Calculated properties

adsorbate-free Cu (110) facet, surface Cu atom (bonded to 12 Cu; 2.5 Å below the surface's top heavy atom; one of 12 alike) by r²SCAN ΔSCF on r²SCAN+rVV10 geometries → binding energy E_b of the copper 2p3/2 level with respect to the Fermi energy after calibration to one experimental line 932.77 eV, copper 2p3/2 core-electron binding energy shift (ΔCEBE) from the same level in the substrate -0.04 eV, initial-state contribution to the substrate-referenced copper 2p3/2 binding-energy shift -0.05 eV, Cu 2p3/2 XPS shift due to final-state effects, measured from the substrate's own peak 0.01 eV
wurtzite ZnO with Be on 16.7% of the cation sites, stress-free, one quasi-random Zn40Be8O48 cell, uniform polarization reversal through the layered hexagonal structure by LDA (remark: not checked against measurements) → polarisation switching barrier 185.4 meV per formula unit, total energy change on polarization reversal with the dopant configuration frozen -0.2 meV per formula unit, half the switched polarization along c 93.4 μC/cm²
the reaction cod* → cyclo[CCH2CH2CHCHCH2CH2CH]* + H* on Ir(111), cod: 1,5-cyclooctadiene by optB88-vdW//rev-vdW-DF2 (remark: the same calculation in rev-vdW-DF2 missed its lab check) → E_a from the adsorbed reactant 0.25 eV, E_TS − E(gas-phase reactant) -1.71 eV
Al(CH3) adsorbed on Mo(111) by optB88-vdW//rev-vdW-DF2 (remark: the same calculation in rev-vdW-DF2 missed its lab check) → formation energy relative to Al(s), CH4(g) and H2(g) -1.15 eV